DFT-PBEsol predicts that cubic RhRuNbSc (space group F-43m) has an energy of formation of -0.53 eV/atom. DFT-r2SCAN gives monoclinic In<sub>3</sub>Sc<sub>2</sub>YN<sub>6</sub> (space group Cm) an energy of formation of -1.01 eV/atom. PET-OMat-S (machine-learned potential) gives a free-standing 2D crystal of trigonal InAgP<sub>2</sub>Se<sub>6</sub> (space group P-31c) (thickness 1 layer) (remark: doubtful: it includes the strain energy of another functional's geometry) an energy of formation of -0.23 eV/atom. optB88-vdW predicts that tetragonal ruthenium monosulfide (space group P4/nmm) (remark: doubtful: it includes the strain energy of another functional's geometry) has an energy of formation of -0.37 eV/atom. MACE-MPA-0 (machine-learned potential) gives cubic ZnAgPtSc (space group F-43m) an energy of formation of -0.60 eV/atom. DFT-r2SCAN predicts that hexagonal CaBa<sub>5</sub> (space group P-62m) has an energy of formation of 0.04 eV/atom. optPBE-vdW gives VTe3 (space group P21/m) an energy of formation of -0.17 eV/atom. DFT-PBEsol gives Ca2PdPtIn12 (space group I4/mmm) an energy of formation of -0.31 eV/atom. DFT-r2SCAN gives Hg2Zn3SeTe4 (space group R3m) an energy of formation of -0.43 eV/atom. MACE-MPA-0+D3(BJ) (machine-learned potential) gives trigonal Mg<sub>2</sub>BaPNO<sub>8</sub> (space group P3) an energy of formation of -2.19 eV/atom. DFT-r2SCAN gives BaAl2Ge2 (space group I4/mmm) (remark: doubtful: it includes the strain energy of another functional's geometry) an energy of formation of -0.44 eV/atom. DFT-PBEsol predicts that ScNiPt3Au (space group R3m) has an energy of formation of -0.58 eV/atom. SevenNet-0 (machine-learned potential) predicts that orthorhombic Ni<sub>2</sub>YLaGe<sub>4</sub> (space group Amm2) has an energy of formation of -0.77 eV/atom. DFT-HSE06 predicts that Ga4As2PBi (space group P-42m) has an energy of formation of -0.30 eV/atom. SOGGA predicts that cubic Al<sub>4</sub>Rh<sub>3</sub>Pt (space group Im-3m) has an energy of formation of -1.02 eV/atom. r²SCAN+SOC predicts that tetragonal InPd<sub>2</sub>La<sub>2</sub> (space group P4/mbm) (remark: doubtful: it includes the strain energy of another functional's geometry) has an energy of formation of -0.90 eV/atom. DFT (LDA) gives a sheet of TiMo4S8Se2 (space group Cm) (1 layer) (remark: doubtful: it includes the strain energy of another functional's geometry) an energy of formation of -0.99 eV/atom. DFT-r2SCAN predicts that orthorhombic Al<sub>3</sub>PAsSb (space group C222<sub>1</sub>) has an energy of formation of -0.51 eV/atom. In experiments on Mg3Bi2 (P-3m1), the formation enthalpy is -30.3 kcal/mol (298 K). PET-MAD-S 1.6 (machine-learned potential) predicts that rhombohedral trimagnesium dibismuthide (space group R-3c) has an energy of formation of -0.28 eV/atom. DFT-HSE06 gives orthorhombic WTaO<sub>4</sub> (space group Pmn2<sub>1</sub>) (remark: doubtful: it includes the strain energy of another functional's geometry) an energy of formation of -2.18 eV/atom. SOGGA gives tetragonal NiPdLaGe<sub>2</sub> (space group P4/nmm) an energy of formation of -0.87 eV/atom. DFT-PBEsol predicts that monoclinic Au<sub>8</sub>Pd<sub>8</sub>PtRuBa<sub>6</sub> (space group P2) has an energy of formation of -0.48 eV/atom. r²SCAN+D3(BJ)-ATM predicts that tetragonal Al<sub>2</sub>Ca<sub>4</sub>N (space group I4<sub>1</sub>/amd) has an energy of formation of -0.60 eV/atom. rev-vdW-DF2 predicts that orthorhombic SnGeO<sub>3</sub> (space group Cmcm) has an energy of formation of -1.53 eV/atom.